Computed values

Crystal & Space group & Case & Theory & Remark & Result \\
\hline
diamond cubic Si & Fd$\bar{3}$m & In$_{Si}$–Ni$_{i}$ complex, charge 0, spin 1/2, about Cs symmetry, nucleus: Ni with 5 Si at 2.27 to 2.37 Å and 1 In at 2.53 Å, part of the defect and with the most spin & HSE & transition-metal guests' couplings missed their lab check; much of the isotropic part may be the PAW potential's error; the orbital term is left out, and may be large & isotropic ⁶¹Ni hyperfine interaction 55.2 MHz \\
bare CoSi2(111), ending in a Si-Co-Si trilayer & - & ordered monolayer of the thiol C18H38S (R-SH → RS* + ½ H2, R = octadecyl), molecules packed at 3.28 per nm², 2 to a cell & BEEF-vdW on rev-vdW-DF2 geometries & not checked against measurements & monolayer formation energy per molecule from the uncoated substrate and the vapor (negative values favorable) -2.35 eV; work function of the unfunctionalized surface 5.37 eV \\
H interstitial near the SiO$_{2}$/GaN(1$\bar{1}$00) interface & - & 0.1 Å from interface 1 in a-SiO$_{2}$, bonded to 1 O for q = +1 and to 1 Si for q = -1 & HISS & one site in one model; a metastable level in HSE06; the H stays a proton, with its electrons on the stack's own atoms; its depth differs with its charge; the same calculation in HSE06 missed its lab check & (+1/0) charge transition level above the VBM of GaN 3.71 eV \\
excess oxygen atom in a-Ti$_{42}$C$_{17}$N$_{41}$ & - & single cell, lowest-energy site, Ti neighbors at 1.87, 1.99, 2.01 and 2.25 Å, no ZPE & r²SCAN & not checked against measurements; a learned potential made the glass & dissolution energy per atom from gaseous triplet O$_{2}$ at the most stable site -3.91 eV \\
aqueous [PdBr(H$_{2}$O)$_{3}$]⁺ ion & - & S = 0 state in square-planar geometry & ωB97M-V/SMD//B3LYP-D4 with no outer waters & - & HOMO energy -9.799 eV; LUMO level (possibly a diffuse orbital) -1.180 eV; Gibbs energy of solvation in a continuum solvent -335.2 kJ/mol; molecular dipole moment referenced to the center of mass 10.56 D \\
amorphous Zr2Al2O7 & - & one Ar atom, at one cell's lowest site, centred 2.23 Å from the nearest atom of the undisturbed glass, closest contact Ar to O 2.58 Å, at rest & r2SCAN+rVV10 & a learned potential made the glass; bonds of the glass change & Ar Bader charge -0.03 e; largest atomic displacement u$_{max}$ (glass atoms only) 0.75 Å; glass-network distortion energy ΔE$_{dist}$ 0.47 eV \\
a-InGaZnO (In:Ga:Zn = 5:1:3) & - & O atom (bonded to 3 In and 1 Zn; 3.33 Å from the defect) at an O vacancy (charge +2; the missing O was bonded to 2 In and 2 Zn; nearest metals In at 2.1 Å, Zn at 2.4 Å, In at 2.6 Å, Zn at 2.8 Å and Zn at 2.8 Å) & HSE06 on r2SCAN geometries & such values missed their lab check; a learned potential made the glass; includes a lasting rearrangement of the glass & ¹⁷O quadrupole coupling constant (C_Q) -2.01 MHz \\
wurtzite AlN & P6$_{3}$mc & Li$_{Al}$, 0 charge state, spin-1, near-Cs symmetry & DD-PBE0 on HSE06 geometries & - & total spin population on the Al atoms 0.00 electrons; total spin population on the Li atoms 0.06 electrons; total spin population on the N atoms 1.94 electrons \\
bare InAs(110) surface & - & surface As atom (bonded to H and 3 In; 0.3 Å below the adsorbate-free surface's top heavy atom) beside the adsorbed product of the step N2H4 → NHNH2* + H* (N2H4 dissociates at a bond to H), coverage = 0.64/nm2 & HSE06 ΔSCF on r2SCAN+rVV10 geometries & its lab check passed, but had no case like this; its calibration, in a metal, may not carry over; the product may have lower forms & As 3d5/2 core ionization energy (relative to the vacuum level of the surface with no adsorbate, calibrated using one experimental peak) 46.03 eV \\
Ru & P6$_{3}$/mmc & solute Mn on the (0001) surface, (01$\bar{1}$9) vicinal, no reconstruction, terraces averaging 10.5 Å in width separated by alternating A- and B-type steps, for the close-packed A-step with a square microfacet, coverage of one Mn per 8.1 Å of step & GGA-PBEsol & the same calculation in r2SCAN+rVV10 missed its lab check & step binding energy (most stable step site vs. most stable terrace site, positive if the step is favored) 0.24 eV; change in step line energy upon Mn segregation from the terrace to the step edge -30 meV/Å; base-10 logarithm of the occupation of the most favourable step site relative to the most favourable terrace site (dilute Boltzmann approximation, 25 °C) 4.0; base-10 logarithm of the occupation of the most favourable step site relative to the most favourable terrace site (dilute Boltzmann approximation, 200 °C) 2.5; base-10 logarithm of the occupation of the most favourable step site relative to the most favourable terrace site (dilute Boltzmann approximation, 400 °C) 1.8 \\
gaseous In(NH2)(NHtBu)2 & - & name: amidobis(tert-butylamido)indium & binary-encounter-Bethe (BEB) theory on Hartree-Fock orbitals with an ωB97M-V threshold & not checked against measurements & total cross section for ionization by electron impact at 8 eV 0.0186 Å²; total cross section for ionization by electron impact at 10 eV 0.443 Å²; total cross section for ionization by electron impact at 12 eV 1.24 Å²; total cross section for ionization by electron impact at 15 eV 3.72 Å²; total cross section for ionization by electron impact at 20 eV 10.4 Å²; total cross section for ionization by electron impact at 30 eV 20.5 Å² \\
substrate-free (0001) slab of 6 cation planes cut from hexagonal La$_{2}$O$_{3}$ (space group P-3m1) & - & p(2×2), bare surfaces, 1 Sc_La per 53 Å² cell in the top cation layer, hkl on a = 3.9, b = 3.9, c = 6.1 Å & LDA on r2SCAN+rVV10 geometries & not checked against measurements; includes a lasting rearrangement of the host & solution energy (taking up bixbyite Sc2O3 and giving off hexagonal La2O3) 0.961 eV per Sc; doping-induced change in the vacuum level difference (dopant-side surface minus opposite surface) -1.51 eV \\
otherwise bare GaN(10$\bar{1}$0) & - & reaction GaCl2* → GaCl* + Cl* (decomposition of an adsorbed fragment; the group's Cl moves to a surface N atom that is two bonds from its site, and its Ga atom bonds to a surface Ga atom that is three or more bonds from its site) at two bonded surface atoms (Ga-H and N-GaCl2), cell cross-section 1.32 nm² parallel to the surface & r2SCAN+rVV10 & the surface rearranged as it relaxed & Bader net atomic charge on the reacting N atom, transition state -1.18 e; Bader net atomic charge on the reacting Cl atom, transition state -0.25 e \\
amorphous form of In$_{2}$O$_{3}$ & - & In atom (with a share of the trapped electrons; neighbours O at 2.11, 2.12, 2.15 and 2.35 Å; nearest metal In at 3.05 Å; 4.42 Å from the defect) at interstitial H (charge -1; as a hydroxyl; nearest metals In at 2.6 Å, In at 2.7 Å, In at 2.8 Å, In at 2.8 Å and In at 2.9 Å) & r²SCAN & such values missed their lab check, which had only other elements; a learned potential made the glass; metals trap two of the electrons, and in HSE06 such forms are almost never as stable as charge +1; includes a lasting rearrangement of the glass & quadrupole coupling constant C_Q of ¹¹⁵In -231 MHz; electric-field-gradient (EFG) asymmetry η 0.48 \\
bare TiN(100) surface & - & band of the antisymmetric Si-C stretch of CH3 bonded to Si (mixed with the rock of CH3 bonded to Si; the lower in wavenumber of 2 such; 2 modes per cell) at the reacting site after the step SiMe3Cl → SiMe3* + Cl*, cell covering 1.2 square nanometres & r2SCAN+rVV10 & such values missed their lab check in r2SCAN+rVV10; the product may have lower forms & lowest harmonic normal-mode frequency within the band 662 1/cm; harmonic vibrational frequency of the band's highest mode 671 1/cm \\
anatase TiO2 & I41/amd & Mn on Ti's site, charge -1, spin 2, about D2d symmetry & r2SCAN on HSE06 geometries & - & total spin population on the Mn atoms 3.62 electrons; total spin population on the O atoms 0.16 electrons; total spin population on the Ti atoms 0.21 electrons \\